Simulation summary

Ru (P6₃/mmc), freestanding 1.07-nm-thick (0001)-oriented thin film, thickness: 5 atomic layers, top-side adsorbate: ordered N at 7.9 atoms/nm², temperature: 300 K, transport direction: [11̄00] / PBEsol on rescaled r²SCAN geometries (remark: not checked against measurements) / width-normalized ballistic conductance: 18.9 G₀/nm / Sharvin conductance per unit area: 1.38 ×10¹⁵ S/m² / conductance per unit cross section relative to bulk in the ballistic limit: 0.973 / conductivity relative to bulk at the same constant relaxation time: 0.659 / ballistic conductance relative to the clean film along the same crystal direction: 0.774
RhSe₂ (Pnma), structure optimized with r2SCAN, axes chosen so that a > c > b / PBEsol (remark: it has a gap, or nearly one, in some functional, so may be no metal) / Sharvin conductance per unit area through the (001) plane: 0.112 ×10¹⁵ S/m² / Sharvin conductance per unit area through the (100) plane: 0.107 ×10¹⁵ S/m² / Sharvin conductance per unit area through the (010) plane: 0.111 ×10¹⁵ S/m² / Sharvin conductance per unit area through the (110) plane: 0.111 ×10¹⁵ S/m² / Sharvin conductance per unit area through the (101) plane: 0.112 ×10¹⁵ S/m² / Sharvin conductance per unit area through the (011) plane: 0.109 ×10¹⁵ S/m²
gas-phase DEA reaction SiFCl₂I + e⁻ → SiCl₂I⁻ + F / B2GP-PLYP-D3(BJ)//ωB97X-D3(BJ) (remark: not checked against measurements) / thermochemical threshold at 0 K: 3.38 eV
NiSi (Pnma), off-center F_Ni / LAK + defect scattering theory (remark: not checked against measurements) / Tr(Δρ0)/(3c) (c → 0): 18.3 μΩ cm per at.%
reaction Mo(N(CH3)2)(NH2)* → Mo(N(CH3)2)* + NH2* on Mo/N-terminated β-Mo2N(001) / RPBE//rev-vdW-DF2 (remark: this method puts whole depositions too far uphill) / reaction energy E_rxn, non-interacting separate adsorbates: 0.94 eV
pristine W(110), reaction MoOCl4 → MoOCl3* + Cl* at a full inhibitor layer of acetic acid (bound by AcOH → C2H3O2* + ½ H2; 7.4 per nm²), less one molecule per cell,, supercell area of 1.48 nm² / r²SCAN+rVV10 (remark: the inhibitors move aside, over an unknown barrier) / Bader net atomic charge of the reacting W at the saddle point: 0.27 e / Bader net atomic charge of the reacting Mo at the saddle point: 2.08 e / Bader net atomic charge of the reacting Cl at the saddle point: -0.61 e
the aqueous equilibrium [Si(C6H5O2)2(OH)2] ⇌ [Si(C6H4O2)2(OH)]⁻ + H2O + H⁺, ligand, in any protonation state: catecholate / r²SCAN-D4/SMD//B3LYP-D4 with 12 explicit outer waters (remark: the same calculation in ωB97M-V/SMD missed its lab check; the method's mean absolute error on like measurements is 2.6 log units) / pKa (25 °C): -3.1
a-InGaZnO (In:Ga:Zn = 1:3:2), Zn atom (with a share of the trapped electrons; neighbours O at 1.96, 2.00 and 2.04 Å; nearest metal Ga at 2.46 Å; 1.52 Å from the defect) at an O vacancy (charge 0; the missing O was bonded to 1 In, 1 Ga and 2 Zn; nearest metals Ga at 1.5 Å, Zn at 1.5 Å, Zn at 2.3 Å, In at 2.7 Å and Ga at 3.4 Å) / r²SCAN (remark: a learned potential made the glass) / Δns in the atomic sphere relative to the same atom without the defect: 0.05
Mo(110) with 3.6 F per nm² on its terrace, etch step *MoO2F + *F → MoO2F2(g) (the Mo is an adatom, and takes F from the terrace), 1.12 nm² cell / rev-vdW-DF2//r²SCAN+rVV10 (remark: not checked against measurements) / activation energy from the initial state: 0.64 eV / energy barrier of the back reaction from the adsorbed products: 0.40 eV / overall energy barrier, desorption included (largest energy rise from any state to any later state): 4.06 eV
a-Si₃N₄ surface at coverages of 4.3 nm⁻² for NH₂ and 4.3 nm⁻² for NH, etch step (*N)3SiF + HF(g) → (*N)2SiF2 + *NH (HF breaking the Si-N back bond), Si center, neighbors before reaction F (1.60 Å), N (1.73 Å), N (1.76 Å) and N (1.78 Å), scission of the 1.78 Å bond, 1.16 nm² cell / transition-state theory on rev-vdW-DF2//r²SCAN+rVV10 (remark: r2SCAN+rVV10 missed its lab check on barriers; its edge-sharing tetrahedra may be unusually reactive; one patch of a glass that a learned potential made; one site of one small amorphous model; the surface is metastable, as it has a lower form) / log base 10 of the number of barrier crossings per second per open site from the gas at 250 °C and 1 Torr: -1.4 / log base 10 of the number of barrier crossings per second per open site from the gas at 600 °C and 1 Torr: 0.2 / log10 of the rate constant in s⁻¹ for reaction from the adsorbed state at 25 °C: -6.3 / log10 of the rate constant in s⁻¹ for reaction from the adsorbed state at 250 °C: 1.7 / log10 of the rate constant in s⁻¹ for reaction from the adsorbed state at 600 °C: 5.9
N adlayer on the mixed Co/Si-terminated CoSi₂(110) surface, A = 1.21 nm² / rev-vdW-DF2 (remark: not checked against measurements; the surface itself rearranges; lies above a mixture of thinner and denser layers in rev-vdW-DF2; may be far too high, as forms that rebuild the surface were set aside) / mean reaction energy per adsorbate for forming the adlayer from N₂(g), at 9.9 nm⁻²: -0.48 eV / mean reaction energy per adsorbate for forming the adlayer from N₂(g), at 13.2 nm⁻²: -0.47 eV
Si substituting for Hf in amorphous HfO₂ sandwiched between Pt(111) electrodes, interface 1, a-HfO₂ side, 3.2 Å from the electrode's surface plane, site bonded to 6 O, 9.9×10¹³ /cm² / HSE06 (remark: one site in one model; run without spin) / Bader charge transfer from defect to electrode, in electrons gained by the electrode: -0.06 / charge state of the Si atom by Bader charge partitioning: 3.29 e
substitutional nitrogen impurity (N_O) in low-density (4.75 g cm⁻³) amorphous InGaZnO₄, charge +1, as N bonded to an O, with O bonded to In at 2.11 Å, and N bonded to Ga at 1.90 Å, In at 2.11 Å, In at 2.24 Å / r²SCAN (remark: a learned potential made the glass) / O-N bond length: 1.463 Å / highest harmonic vibrational frequency of the defect atoms (host fixed): 856 1/cm / QTAIM charge of that O atom: -0.80 e / QTAIM charge of that N atom: -0.88 e
splitting of the silicon model compound Si(OH)₂F-SiH₃ at the Si-Si bond by the OH⁻ anion in water, plus 3 explicit H2O, etchant conc. 1 M, proceeding associatively / ωB97M-V/C-PCM//B3LYP-D4 (remark: this method missed its lab check; the change with temperature is unreliable) / log10 of the Eyring rate constant per bond (s⁻¹) at 80 °C and 1 M etchant: 7.0
the gas-phase ion-pair formation e⁻ + ZrOCl → ZrO⁺ + Cl⁻ + e⁻ / CCSD(T)//ωB97X-D3(BJ) (remark: not checked against measurements; some of this molecule's thresholds have a large triples correction) / thermochemical threshold at 0 K: 8.09 eV
monoclinic HfO₂, Te replacing O, O site type: 4 × Hf at mean 2.20 Å, spin polarization 1 μB at q = +3 and 0 μB at q = +2, metastable minimum used for q = +2 / DD-r²SCAN (remark: it has rearranged away from the named sites; one charge is never the lowest (negative U); such values missed their lab check) / E_rel (q = +3, from the q = +2 geometry): 1.21 eV / electron–phonon coupling strength (Huang–Rhys factor) in charge state +3, from the geometry of charge state +2: 38 / effective mode energy in charge state +3, one-dimensional +3/+2 configuration coordinate: 27 meV / E_rel (q = +2, from the q = +3 geometry): 1.40 eV / electron–phonon coupling strength (Huang–Rhys factor) in charge state +2, from the geometry of charge state +3: 45 / effective mode energy in charge state +2, one-dimensional +3/+2 configuration coordinate: 27 meV
amorphous SiO2 with 4.1 OH per nm², Si atom (in a molecule with no bond to the surface; bonded to 3 O and C) of intact adsorbed Si(nPr)(OMe)3, coverage 0.69 per nm² / r²SCAN+rVV10 (remark: one small patch, and a learned potential made the glass; the surface is metastable, as it has a lower form) / minimum Si–O bond length: 1.63 Å / largest bond length d(Si–O): 1.66 Å / bond distance R(Si–C): 1.84 Å / z − z(top heavy atom of the adsorbate-free surface): 0.6 Å
gas-phase DEA reaction CClBrI₂ + e⁻ → CClBrI⁻ + I / r²SCAN-D4//ωB97X-D3(BJ) (remark: not checked against measurements) / thermochemical threshold at 0 K: -0.83 eV
a free-standing (011) film of 4 cation layers cut from polar orthorhombic (Pca21) ZrO2, polar axis c, with 3 H2O taken up on each face and 1 × (H⁺ taken off on the positive face and H⁺ added on the negative face) per 38 Å² cell / r²SCAN+rVV10 (remark: not checked against measurements) / vertical distance from cation layer 1 to cation layer 2, counted from the surface with positive bound charge: 1.604 Å / vertical distance from cation layer 2 to cation layer 3, counted from the surface with positive bound charge: 1.890 Å / vertical distance from cation layer 3 to cation layer 4, counted from the surface with positive bound charge: 1.695 Å
F–Si(100)(2×1) with one Si–F bond per dimer atom, N atom (in N2, which has no bond to the surface; bonded to N; one of 2 alike) of reacted N2O (split into N2 (with no bond to the surface) and O (on Si)), adsorbed at a surface density of 0.85 × 10¹⁴ per cm² / PBEsol ΔSCF on r²SCAN+rVV10 geometries (remark: other products may be lower; less sure, as electrons probably drifted into a level that the hole pulls down) / BE(N 1s) relative to E_vac of the surface prior to adsorption (single-line experimental calibration): 408.20 eV
the gas-phase dissociative electron attachment e⁻ + CaF2 → CaF + F⁻ / CCSD(T)//ωB97X-D3(BJ) (remark: not checked against measurements) / thermochemical threshold at 0 K: 2.72 eV
clean TiN(100) surface, reaction SiMe2(tBu)(NMe2) → C8H20NSi* + H* (by C-H scission, on the surface's metal atoms; SiMe2(tBu)(NMe2) = (tert-butyl)(dimethylamino)dimethylsilane), supercell area 1.16 nm², p_gas = 10 Pa / transition-state theory on optB88-vdW//r²SCAN+rVV10 (remark: r2SCAN+rVV10 missed its lab check on sticking probabilities; assumes that the H is carried off; with estimated vibrations) / log10 of net reaction events per site per second at 150 °C, disregarding competing reactions: -11.1 / log10 of net reaction events per site per second at 250 °C, disregarding competing reactions: -9.5 / log10 of net reaction events per site per second at 350 °C, disregarding competing reactions: -8.4 / log10 of net reaction events per site per second at 450 °C, disregarding competing reactions: -7.6
near-interfacial V_O defect with one N atom added, a-Al₂O₃ on a-InGaZn₄O₇, a-InGaZn₄O₇ side of interface 2, d = 0.2 Å / TASK (remark: one site in one model; shallow levels aren't counted; includes a wider rearrangement of the stack) / thermodynamically stable charge state with EF at the valence band maximum of amorphous InGaZn₄O₇: 3 e / q(EF = E_CBM), a-InGaZn₄O₇: -1 e
Cu_5 on clean Ge(100)-p(2×2) with buckled dimers, most stable cluster geometry obtained, surface reaction not included / rev-vdW-DF2 (remark: the same calculation in r2SCAN+rVV10 missed its lab check; an atom lies within the surface; may include a change of the surface itself; includes the cost of raising sunken adatoms to the surface) / energy gain per atom on clustering of isolated adatoms (positive if clustering is favourable): 0.40 eV / detachment energy of one atom to an isolated adatom: 0.59 eV
Si0.5Ge0.5(100)-(2×1), with one H on each dimer atom, etch step (*Si)SiF3 + HF(g) → *SiH + SiF4(g) (HF breaking the last Si-Si back bond; once the site has reacted with 2 HF), at the Si that starts bonded to F at 1.58, F at 1.59, F at 1.59 and Si at 2.33 Å, whose 2.33 Å bond breaks, 1.22 nm² cell / r²SCAN+rVV10 (remark: may include the relief of strain in an etched pit; one random arrangement of the alloy) / interatomic distance between the newly bonded Si and H atoms in the product: 1.49 Å
native oxide of tungsten, modeled as amorphous WO₃ with 4.1 OH per nm², reaction O-H* + MoCl5 → O-MoCl4* + HCl at a full inhibitor layer of bis(dimethylamino)dimethylsilane (bound by SiMe2(NMe2)2 + 2 H* → SiC4H13N* + C2H7N; 2.0 per nm²), less one molecule per cell,, supercell area 1.46 nm², p_gas = 10 Pa / transition-state theory on optB88-vdW//r²SCAN+rVV10 (remark: not checked against measurements; a product has no bond to the surface, and might desorb; a structure isn't fully relaxed; a surface atom is drawn up, over an unknown barrier; from a constrained structure, not a true saddle; one patch of a glass that a learned potential made; with estimated vibrations) / log10 of the reverse rate constant in s⁻¹ at 400 °C: 10.7
Si + Sr system (two neutral atoms in free space), spin treatment: unrestricted, state: lowest found / scalar-relativistic Hartree-Fock (remark: unlike r2SCAN's) / twice the total spin projection (2S_z) at 0.7 Å: 4 / twice the total spin projection (2S_z) at 1 Å: 4 / twice the total spin projection (2S_z) at 2 Å: 2
bare Pt(111), reaction Hf(NMe2)4 → C8H23HfN4* + H* (by C-H scission; Hf(NMe2)4 = tetrakis(dimethylamido)hafnium) at a full inhibitor layer of ethanol (bound by EtOH → C2H5O* + ½ H2; 4.2 per nm²), 1.67 nm² cell / rev-vdW-DF2//r²SCAN+rVV10 (remark: not checked against measurements; from a constrained structure, not a true saddle; the reference layer relaxed to a lower form) / energy of the transition state with respect to the separated reactants: -0.50 eV / ΔETS = ETS(with inhibitor) − ETS(without inhibitor), best site on each surface: 2.26 eV
missing O atom near the interface of amorphous HfO₂ with amorphous InGa₃Zn₂O₈, 0.7 Å from interface 1 in a-InGa₃Zn₂O₈, coordinated by 1 Ga, 1 Hf and 1 Zn / TASK (remark: one site in one model; a nearby site is lower; a lower state of another sort isn't counted; includes a wider rearrangement of the stack; not converged with the cell's size; a lower structure may be missing; the same calculation in HSE06 missed its lab check) / defect effective U parameter centered on charge state +1: -1.35 eV
amorphous In-Zn oxide (In:Zn = 1:1), Zn atom (neighbours O at 1.86, 2.00, 2.02 and 2.05 Å; nearest metal Zn at 3.01 Å), defect-free, quenched sample 1 / r²SCAN (remark: not checked against measurements; a learned potential made the glass) / initial-state Zn 1s core-level binding energy shift relative to the Zn average in the defect-free film: -0.29 eV
amorphous Zn2SiO4, reaction Zn-O + H2O → Zn-OH + H-O of one molecule with one Zn-O bond, at one 1.93 Å bond picked for a low transition state, with the attacked Zn bonded to 4 O, and the leaving O to 1 Si and 2 Zn at angles of 107° and 117° to the bond / r²SCAN+rVV10 (remark: a learned potential made the glass; other bonds change too; the attacked bond doesn't fully break) / ZPE correction to ΔE_rxn (relative to the separated gas molecule and glass): 0.13 eV
zinc-blende GaAs (F-43m), interstitial P, charge +1, no free-carrier scattering, 1e20 defects/cm³ / PBEsol (partly with r²SCAN force constants) + T-matrix and Boltzmann transport (remark: the same calculation in r2SCAN missed its lab check on dopants that give free carriers; the defect's scattering is probably a little low; from a small supercell, whose images affect the defect strongly) / suppression of the phonon thermal conductivity at 300 K: 61 % / 300 K thermal resistivity rise due to defects: 44 m K/kW